DFT results

LaNi12B6 (R-3m) | PBE | formation energy -0.40 eV per atom